amorphous HfO2 with 6.7 OH per 100 Å² of surface, reaction O-H* + HfCp(NMe2)3 → O-Hf(C5H5)(NMe2)2* + HNMe2 (HfCp(NMe2)3 = (cyclopentadienyl)tris(dimethylamido)hafnium) at a full inhibitor layer of 1-hexyne (bound by BuCCH + OH* → C6H9* + H2O; 5.0 per nm²), less one molecule per cell,, 1.19 nm² cell by r2SCAN+rVV10 (remark: not checked against measurements; from a constrained structure, not a true saddle; one patch of a glass that a learned potential made) -> TS energy relative to separated reactants 2.64 eV, barrier height measured from the adsorbed state 3.51 eV, TS energy on the inhibited surface relative to that on the uninhibited surface, each at its best site 4.37 eV